First-principles data

formula	space group	case	theory	mean outward NN displacement Δr around the defect [Å]	maximum host-atom displacement Δr$_{max}$ [Å]
ZnCd$_6$S$_4$Se$_3$	R3m	neutral selenium vacancy defect (site 3 of 3), 42-site supercell	r2SCAN meta-GGA	-0.507	0.516
SnIr$_4$Sr$_2$Sb$_3$	P-4m2	neutral antimony antisite on the iridium site (site 3 of 3), 30-site supercell	r2SCAN meta-GGA	0.235	0.660
FrRb3Se2	P-4m2	neutral Rb vacancy (site 3 of 3), 24-atom cell	r2SCAN meta-GGA	0.144	0.228
ordered MgSe$_{0.5}$Te$_{0.5}$	R-3m	neutral selenium vacancy defect, 52-site supercell	r2SCAN meta-GGA	-0.024	0.051